{"formula": "H-covered Si(110) (one H on each first-layer Si) after incorporating 4.8 HF units per nm² of surface", "case": "recoil ejection of H from the surface, individual trajectory of hydrogen recoiling perpendicularly outward from 0.05 Å below the slab's highest atom, initial kinetic energy 4.338 eV, 1 H–Si bond to the surface, 0 K, 1.25 nm² cell", "xc": "r2SCAN molecular dynamics", "magnetic moment within the H's atomic spheres (at 1.93 fs) [μB]": 0.00, "magnetic moment within the H's atomic spheres (at 4.21 fs) [μB]": 0.00, "magnetic moment within the H's atomic spheres (at 7.24 fs) [μB]": 0.27, "magnetic moment within the H's atomic spheres (at 11.22 fs) [μB]": 0.33, "magnetic moment within the H's atomic spheres (at 17.9 fs) [μB]": 0.37}